Calculated properties

TiSeTe, 2D sheet; PET-OMat-S (machine-learned potential); mean in-plane Young's modulus of the sheet 44.09 N/m